compound  symmetry  case  theory  remark  result
hydrolysis of the Si–H bond of Si(OH)2F-H in water  -  associative mechanism, in pure water, 3 extra water molecules treated explicitly  ωB97M-V/C-PCM//B3LYP-D4  this method missed its lab check  Gibbs energy of activation at 25 °C taken as the largest increase from the reactants or any preceding minimum 89.0 kJ/mol; log10 of the Eyring rate constant per bond (s⁻¹) in pure water at 25 °C -2.8
Lu/Ta co-doped tetragonal Hf0.5Zr0.5O2 (P42/nmc) with 12.5% Lu and 12.5% Ta on the cation sites  -  fully relaxed, single Hf12Zr12Lu4Ta4O64 SQS  r2SCAN+rVV10  not checked against measurements  arithmetic mean of the Voigt and Reuss bulk moduli 195 GPa; arithmetic mean of the Voigt and Reuss shear moduli 67 GPa
pristine W(110)  -  reaction Ta(NtBu)(NMe2)3 → C10H26N4Ta* + H* (by C-H scission; Ta(NtBu)(NMe2)3 = (tert-butylimido)tris(dimethylamido)tantalum) at a full inhibitor layer of butanethiol (bound by BuSH → C4H9* + S* + ½ H2; 2.7 per nm²), less one molecule per cell,, A = 1.48 nm², P = 10 Pa  transition-state theory on optB88-vdW//r2SCAN+rVV10  not checked against measurements; an unconfirmed saddle; assumes that the H is carried off; the inhibitors move aside, over an unknown barrier; with estimated vibrations  common logarithm of the net per-site reaction rate in s⁻¹ at 150 °C, competition from other reactions ignored -3.0; common logarithm of the net per-site reaction rate in s⁻¹ at 250 °C, competition from other reactions ignored -3.7; common logarithm of the net per-site reaction rate in s⁻¹ at 350 °C, competition from other reactions ignored -4.2
amorphous In-Ga-Zn-O (In:Ga:Zn = 1:1:2)  -  Ga atom (bonded to 4 O; 3.72 Å from the defect) at an O vacancy holding one H (charge -1; as H on metal; the missing O was bonded to 1 In and 2 Zn; nearest metals Zn at 1.9 Å, Zn at 2.3 Å, Zn at 2.9 Å, In at 2.9 Å and Zn at 3.3 Å)  DFT (r2SCAN)  not checked against measurements; a learned potential made the glass; it may ionize in a larger cell; metals trap two of the electrons, and in HSE06 such forms are almost never as stable as charge +1; includes a lasting rearrangement of the glass; without the cell's charged background, about 0.2 eV higher per unit of positive charge; with the core hole its sign may differ  initial-state gallium 1s core-electron binding energy minus its mean value in the film without defects -0.35 eV; defect-induced initial-state shift in the Ga 1s binding energy of the same atom -0.05 eV
Nb/N co-substituted tetragonal ZrO2 of space group P42/nmc, with Nb on 3.12% of cation sites and N on 1.56% of anion sites  -  fully relaxed, single Zr31NbO63N SQS  r2SCAN+rVV10  -  mean net Bader charge of Nb 2.72 e; mean net Bader charge of Zr 2.70 e; mean net Bader charge of O -1.34 e; mean net Bader charge of N -1.55 e
a-SiO2 terminated by OH at an areal density of 4.1 nm⁻²  -  band of the antisymmetric Si-O stretch of O bonded to two Si (one mode per cell) at the reacting site after the step O-H* + Si(nPr)Cl3 → O-Si(nPr)Cl2* + HCl, cell area 1.5 nm²  rev-vdW-DF2  such values missed their lab check in r2SCAN+rVV10; one small patch, and a learned potential made the glass; the product may have lower forms  harmonic frequency ω 1107 cm^-1
*HN(CH3)2 → *N(CH3)2 + *H on theta-CuAl2(001) (Al-terminated)  -  -  harmonic transition-state theory on rev-vdW-DF2  this method missed its lab check on barriers  log10(k_f/s⁻¹) at 200 °C 5.9; log10(k_f/s⁻¹) at 300 °C 7.2; log10(k_f/s⁻¹) at 400 °C 8.2; log10 of the reverse reaction rate per site in s⁻¹ at unit coverages and 300 °C 6.2; log10 of the fraction of gas-phase collisions with the surface that lead to reaction at 300 °C -0.2
ScAl7N8  Cm, monoclinic  Cr interstitial defect (Cr_i), atomically ordered alloy  DFT (r2SCAN)  a lower state may be missing  m_loc(Cr), q = +4, PAW-sphere projection 1.78 Bohr magnetons; m_loc(Cr), q = +3, PAW-sphere projection 2.43 Bohr magnetons; m_loc(Cr), q = +2, PAW-sphere projection 1.61 Bohr magnetons; m_loc(Cr), q = +1, PAW-sphere projection 0.82 Bohr magnetons; m_loc(Cr), q = -1, PAW-sphere projection 2.26 Bohr magnetons
zinc-blende indium phosphide  F-43m, cubic  F replacing P (F_P), q = +2, F relaxed off-site, no electron–phonon scattering, defect density 1e20 cm⁻³  PBEsol (partly with r2SCAN force constants) + T-matrix and Boltzmann transport  the same calculation in r2SCAN missed its lab check on dopants that give free carriers; the defect's scattering is probably a little low; rough, as an atom is too loosely held to be harmonic  thermal conductivity (lattice part, 200 K) 14.7 W m⁻¹ K⁻¹; thermal conductivity (lattice part, 400 K) 9.30 W m⁻¹ K⁻¹; thermal conductivity (lattice part, 600 K) 6.84 W m⁻¹ K⁻¹
bare Cu(111) surface  -  C atom (bonded to H, N and C; one of 2 alike) of intact adsorbed pyridine, at a coverage of 1.14/nm²  PBEsol ΔSCF on r2SCAN+rVV10 geometries  its lab check passed, but had no case like this  C 1s binding energy (referenced to the Fermi level, calibrated to one measured line) 285.30 eV
amorphous In-Ga-Zn-O (In:Ga:Zn = 4:2:3)  -  O atom (bonded to 2 Ga and 1 Zn at 1.85 to 1.89 Å), undefected host, quenched structure no. 6  LAK on r2SCAN geometries  such values missed their lab check; a learned potential made the glass  C_Q (e²qQ/h) of ¹⁷O 4.43 MHz
aqueous cleavage of the Ti-N bond of Ti(OOH)(OH)2-NHTi(OH)3 (a cluster model of titanium nitride in peroxide) by HF  -  1 M etchant, 3 more waters treated explicitly, bond from the metal to the incoming group forms first  r2SCAN-D4/SMD//B3LYP-D4  this method missed its lab check; the change with temperature is unreliable; the metal has fewer neighbors than in many solids, so may react far more easily than its film; the metal may hold too few waters; ωB97M-V's barriers on metals are below measured ones; forms with a further bridge, which can be much lower, were left out  base-10 logarithm of the per-bond Eyring rate in s⁻¹ at 80 °C and an etchant concentration of 1 mol L⁻¹ 8.0